Computed values

RPBE//PBE0-D3(BJ) predicts that the gas-phase reaction SiH2Cl2 → SiCl2 + H2 (remark: not checked against measurements) has a ΔH_rxn at 298 K of 117.5 kJ/mol.
ωB97M-V//ωB97X-D3(BJ) predicts that the gas-phase insertion reaction of SiH2 with SiCl(CH3)3 giving CH3SiH2SiCl(CH3)CH3 has a heat of reaction ΔH at 298 K of -202.0 kJ/mol, a reaction Gibbs free energy (T = 100 °C, p = 1 bar) of -149.7 kJ/mol, a reaction Gibbs free energy (T = 200 °C, p = 1 bar) of -134.9 kJ/mol, a reaction Gibbs free energy (T = 300 °C, p = 1 bar) of -120.1 kJ/mol and a reaction Gibbs free energy (T = 400 °C, p = 1 bar) of -105.3 kJ/mol.
r2SCAN-D4//ωB97X-D3(BJ) predicts that the bimolecular gas-phase exchange Nb(CH3O)5 + AlH3 → NbH(CH3O)4 + AlH2(CH3O) (remark: not checked against measurements) has a heat of reaction ΔH at 298 K of -15.3 kJ/mol.
ωB97M-V//ωB97X-D3(BJ) gives the gas-phase conversion of Pt(CH2CHCH2)2 to Pt(CH2CHCH2)(CH3O) via protonolysis by CH3OH with release of CH3CHCH2 (remark: this method missed its lab check on transition metals' reaction enthalpies) a heat of reaction ΔH at 298 K of 74.0 kJ/mol, a reaction Gibbs free energy (T = 100 °C, p = 1 bar) of 58.3 kJ/mol, a reaction Gibbs free energy (T = 200 °C, p = 1 bar) of 55.0 kJ/mol, a reaction Gibbs free energy (T = 300 °C, p = 1 bar) of 51.9 kJ/mol and a reaction Gibbs free energy (T = 400 °C, p = 1 bar) of 49.0 kJ/mol.
PBE0-D3(BJ)//ωB97X-D3(BJ) gives the gas-phase oxidative addition of HI to Pt(CH3)2 to form PtH(CH3)2I (remark: the same calculation in ωB97M-V missed its lab check on transition metals' reaction enthalpies) a heat of reaction ΔH at 298 K of -130.1 kJ/mol.
r2SCAN-D4//PBE0-D3(BJ) predicts that the gas-phase reaction Rh(EtCp)(chd) → Rh(cyclo[CH2CHCHCHCHCH]) + EtCpH (EtCpH: 1-ethylcyclopentadiene, chd: 1,3-cyclohexadiene) (remark: not checked against measurements; a ground state's spin is unsure) has a ΔH_rxn at 298 K of 357.4 kJ/mol.
CCSD(T)//ωB97X-D3(BJ) gives the bimolecular gas-phase exchange MoI4 + AlH(CH3)2 → MoHI3 + Al(CH3)2I (remark: not checked against measurements) a heat of reaction ΔH at 298 K of -29.1 kJ/mol.
PBE0-D3(BJ)//ωB97X-D3(BJ) gives the bimolecular gas-phase exchange SnCl2 + AlH3 → SnHCl + AlH2Cl (remark: not checked against measurements) a heat of reaction ΔH at 298 K of -12.9 kJ/mol.